HSE06+D3(BJ) run on Bi3InSe3Te3 [R3m] finished: calculated smallest direct gap = 1.007 eV
r2SCAN run on ordered Mg0.25Cd0.25Zn0.5Te0.25S0.75 [Cm] finished: density = 4.266 g/cm³, mean distance to the nearest neighbour = 2.415 Å, lattice constant a = 13.38 Å, lattice constant b = 4.083 Å, lattice constant c = 7.092 Å, β of the conventional cell = 99.21 °
SCAN+rVV10 run on ordered Ga0.5Al0.5AsSb2 [Cm] finished: density of states within about 0.2 eV of the Fermi level = 0.215 states/eV per atom
r²SCAN+D3(BJ)-ATM run on GeTiO4 [P2_1/c] finished: calculated band gap = 1.96 eV
SOGGA11-X run on Li2BaAsP [I4mm] finished: calculated smallest direct gap = 2.554 eV
PBEsol run on ordered Na0.5Li0.5GaS2 [I-4] finished: calculated band gap = 2.83 eV
PBEsol run on Y2NBi [P4/nmm], +1% biaxial strain in the (110) plane finished: lowest optical phonon at the zone centre (negative if imaginary) = 48.21 cm⁻¹
HSE06 run on TaPd [P4/nmm] finished: volume = 16.4 Å³/atom
SCAN+rVV10 run on Cd2Zn4Se4STe [P1], in the unit cell of Mg2Zn4Se4STe finished: calculated band gap = 1.60 eV
SevenNet-0 (machine-learned potential) run on ordered HfSi0.5Ge0.5O4 [I-4m2] finished: formation energy = -2.92 eV/atom
r2SCAN run on Sn2PbSi5 [Cmm2] finished: density = 4.741 g/cm³, mean distance to the nearest neighbour = 2.491 Å, lattice constant a = 8.251 Å, lattice constant b = 8.368 Å, lattice constant c = 5.936 Å, mean distance from the Pb site to its 4 nearest neighbours = 2.697 Å
HSE06 run on Sc2Ni3Rh3B4 [Cmmm] (remark: doubtful: the cell and its end members may not have kept one structure) finished: energy of mixing from ScRh3B2 and ScNi3B2 in the P6/mmm structure = 3.895 meV/atom
rVV10 run on ordered PdTeI0.5Br1.5 [Pm] finished: lowest optical phonon at the zone centre (negative if imaginary) = -33.61 cm⁻¹
PBEsol+SOC run on LaYInZn [F-43m] finished: bulk modulus = 59 GPa
optB88-vdW run on ordered Mg0.75Cd0.25Te [P-43m] (remark: without LO-TO splitting) finished: highest zone-center phonon frequency = 282 cm-1
r2SCAN run on Mg2Cd3S5 [R-3m], +2% biaxial strain in the (10-10) plane, other dimensions held (remark: without LO-TO splitting) finished: highest zone-center phonon frequency = 351 cm-1
r²SCANh run on NbRhSn half-Heusler, +0.75% uniaxial deformation along [111] finished: calculated band gap = 1.35 eV
HSEsol+SOC run on ZnSnAsSb [Cc] finished: calculated smallest direct gap = 0.212 eV
HSE06 run on Ag2Ga2S3Te [C2], +3% biaxial strain in the (001) plane (remark: without LO-TO splitting) finished: highest zone-center phonon frequency = 324 cm-1
LDA run on ordered Mg0.5Cd0.5S0.25Se0.75 [P3m1], (11-20) in-plane biaxial strain of +2%, no out-of-plane cell relaxation finished: energy relative to the unstrained cell = 7.395 meV/atom, mean in-plane stress, positive in tension = 2.222 GPa
r²SCAN+SOC run on InBiTa2O8 [P-1] finished: calculated smallest direct gap = 3.553 eV
r2SCAN run on Mg2InNbO6 [R3], in the unit cell of Mg2LaNbO6 (remark: without LO-TO splitting) finished: highest zone-center phonon frequency = 712 cm-1
PBEsol run on Ca2Ga4SO7 [R3m] finished: formation energy = -2.02 eV/atom
HSE06+D3 run on HfPtS4 [P-3m1], ε_biax = -1% in the (0001) plane finished: volume = 20.4 Å³/atom
PBEsol run on CuAl3N2S2 [P-4m2] finished: volume = 13.8 Å³/atom
OFR2 run on Ti2HfNbC4 [P4mm] finished: calculated band gap = 0.00 eV
r2SCAN run on HgIn4As4O [R3m] finished: volume = 26.4 Å³/atom
PBEsol run on arsenic trioxide [P31c], external pressure of 5 GPa finished: static dielectric constant = 15.9; vs observed: As2O3 (senarmontite type, Fd-3m) at ambient pressure: static permittivity = 3.3
LDA run on ordered Na0.5Li1.5SnO3 [P1] finished: hole mass (harmonic mean over directions) = 1.917 m_e
PET-OMat-S (machine-learned potential) run on KLiTe [Pnma] (remark: without LO-TO splitting) finished: highest zone-center phonon frequency = 286 cm-1
mBEEF run on TiCuB [P-3m1] finished: volume = 11.4 Å³/atom
MS2 run on CaCuZnAl [R3m] finished: formation energy = -0.22 eV/atom